Computed values

DFT (PBE) run on Lu4Ta2O11 (P-1) finished: density = 9.57 g/cm³, cohesive energy = 7.24 eV/atom
r2SCAN meta-GGA run on NiWN2 (P6_3/mmc) finished: density = 11.79 g/cm³, energy above competing phases = 30 meV/atom, cohesive energy = 5.87 eV/atom, states at Fermi level = 0.11 per eV per atom
r²SCAN+rVV10 run on Cu2IrO3 (C2/m) finished: density = 8.74 g/cm³, energy above competing phases = 126 meV/atom, cohesive energy = 4.72 eV/atom, states at Fermi level = 0.30 per eV per atom
DFT (PBE) run on Ni4Pt5Al9 (P-3m1) finished: density = 9.80 g/cm³, energy above competing phases = 45 meV/atom, cohesive energy = 5.13 eV/atom, states at Fermi level = 0.39 per eV per atom
r2SCAN meta-GGA run on KNaW4O12 (P4/mmm) finished: density = 7.22 g/cm³, cohesive energy = 6.11 eV/atom, states at Fermi level = 0.15 per eV per atom
r²SCAN+rVV10 run on CuIn3SnP4 (R3m) finished: density = 4.62 g/cm³, energy above competing phases = 108 meV/atom, cohesive energy = 3.46 eV/atom
r²SCAN+rVV10 run on Tl2MgSe2 (P-3m1) finished: density = 7.22 g/cm³, cohesive energy = 3.20 eV/atom
r2SCAN meta-GGA run on L10 FePt (P4/mmm) finished: density = 14.98 g/cm³, energy above competing phases = -49 meV/atom, cohesive energy = 5.51 eV/atom, states at Fermi level = 0.62 per eV per atom; vs measured: FePt (tetraferroplatinum, P4/mmm): density = 15.07 g/cm³
r2SCAN meta-GGA run on AlVO4 (Pnnm) finished: density = 2.19 g/cm³, cohesive energy = 6.09 eV/atom
r2SCAN meta-GGA run on Y4Pt7Ga6 (Im-3m) finished: density = 11.71 g/cm³, cohesive energy = 5.44 eV/atom, states at Fermi level = 0.29 per eV per atom
DFT (PBE) run on K3NaBe2F8 (P-3m1) finished: density = 2.50 g/cm³, energy above competing phases = -1 meV/atom, cohesive energy = 4.52 eV/atom
r2SCAN meta-GGA run on BaMn2N2 (I4/mmm) finished: density = 6.28 g/cm³, energy above competing phases = 12 meV/atom, cohesive energy = 4.28 eV/atom
vdW-DF-cx run on Li4NbSe2Cl3 (R3m) finished: density = 3.78 g/cm³
r²SCAN+U run on Na2CuFeO4 (P2/m) finished: density = 4.61 g/cm³, energy above competing phases = 30 meV/atom
r²SCAN+rVV10 run on NiC4N3 (C2/m), no spin finished: density = 2.46 g/cm³, cohesive energy = 5.79 eV/atom
DFT (PBE) run on K2AuP (Cmcm) finished: density = 4.36 g/cm³, energy above competing phases = -53 meV/atom, cohesive energy = 2.58 eV/atom
r2SCAN meta-GGA run on CuMgMn4Ge2O12 (P1) finished: density = 5.39 g/cm³, energy above competing phases = 48 meV/atom, cohesive energy = 4.96 eV/atom
r2SCAN meta-GGA run on SrAu2 (Fd-3m) finished: density = 11.58 g/cm³, energy above competing phases = 176 meV/atom, cohesive energy = 3.50 eV/atom, states at Fermi level = 0.58 per eV per atom
r2SCAN meta-GGA run on RbNa7Co2O6 (C2/m) finished: density = 3.08 g/cm³, energy above competing phases = -4 meV/atom, cohesive energy = 3.56 eV/atom
r²SCAN+D4 run on RhBi3 (Pnma) finished: density = 11.19 g/cm³, energy above competing phases = 49 meV/atom, states at Fermi level = 0.53 per eV per atom; vs measured: density = 11.34 g/cm³ (powder, 293 K, annealed at 250 C, immersion in CCl4)
r²SCAN+rVV10 run on 2H-silver nickelate (P6_3/mmc) finished: density = 7.37 g/cm³, energy above competing phases = -57 meV/atom, cohesive energy = 4.29 eV/atom, states at Fermi level = 0.38 per eV per atom
r²SCAN+U run on Li7Co3O10 (P-1) finished: density = 4.02 g/cm³, energy above competing phases = 30 meV/atom
r2SCAN meta-GGA run on OsAsTe (P2_1/c) finished: density = 10.83 g/cm³, energy above competing phases = 83 meV/atom, cohesive energy = 4.55 eV/atom; vs measured: density = 10.99 g/cm³ (arsenopyrite type, 298 K, X-ray density)
r²SCAN+rVV10 run on disodium chromate (Cmcm) finished: density = 2.90 g/cm³, energy above competing phases = -137 meV/atom, cohesive energy = 4.57 eV/atom; vs measured: density = 2.723 g/cm³ (given as specific gravity), cohesive energy = 2950.1 kJ/mol (enthalpy of atomisation at 298 K)